Computed values

## MoW2B2 [P4/mbm]
LAK results
formation energy: -0.28 eV/atom

## MoZnN2 [P63/mmc], under biaxial strain of -0.5% in the (0001) plane
DFT-LDA results
volume: 9.4 Å³/atom

## ordered Mg0.8Zn0.2Se [R3m]
r2SCAN+D4 results
calculated smallest direct gap: 2.542 eV

## Al7P2As3Sb2 [R3m]
DFT (PBEsol) results
lowest optical phonon at the zone centre (negative if imaginary): 35.01 cm⁻¹

## InZnNO [Pmc21]
r2SCAN meta-GGA results
volume: 13.7 Å³/atom

## RhLiF4 [Cmmm], under uniaxial strain of -1.2% in the [010] direction
r2SCAN meta-GGA results
calculated band gap: 1.58 eV

## NaFr2H3 [I4/mmm]
LDA+SOC results
lowest optical phonon at the zone centre (negative if imaginary): -280.9 cm⁻¹

## AlAu2Zn [P4/mmm]
r2SCAN meta-GGA results
volume: 15.8 Å³/atom